First-principles data

RPBE predicts that an ordered alloy with yttrium at a site fraction x = 1/2 on the aluminum sublattice of AlN (P6$_{3}$mc) (WZ structure, P3m1 AlYN$_{2}$ cell, charge state q = 0, Y substituted on whole (0001) planes) has a mean a-axis lattice parameter in terms of the host cell of 3.509 angstrom and a mean c lattice constant per host cell of 5.534 angstrom.
PBEsol gives an ordered alloy with beryllium at a site fraction x = 1/8 on the gallium sublattice of GaN (P6$_{3}$mc) (hexagonal wurtzite, P3m1-symmetric Ga$_{7}$BeN$_{8}$ simulation cell with no net charge) a mean a-axis lattice parameter in terms of the host cell of 3.139 angstrom and a mean c lattice constant per host cell of 5.122 angstrom.
RPBE gives an ordered alloy with cadmium at a site fraction x = 1/8 on the gallium sublattice of GaAs (F-43m) (charge-neutral Ga$_{7}$CdAs$_{8}$ cell with F-43m symmetry) a mean a-axis lattice parameter in terms of the host cell of 5.858 angstrom.
PBEsol predicts that an ordered alloy with Ti on 1 of 16 Ge sites in Ge (Fd-3m) (neutral Ge15Ti cell of symmetry F-43m) has a mean a-axis lattice parameter in terms of the host cell of 5.704 angstrom.
PBEsol gives an ordered alloy with germanium at a site fraction x = 1/8 on the silicon sublattice of Si (Fd-3m) (charge-neutral Si$_{7}$Ge cell with P-43m symmetry) a mean a-axis lattice parameter in terms of the host cell of 5.461 angstrom.
PBEsol predicts that an ordered alloy with Ga on 1 of 4 In sites in InP (F-43m) (neutral In3GaP4 cell of symmetry P-43m) has a mean a-axis lattice parameter in terms of the host cell of 5.768 angstrom.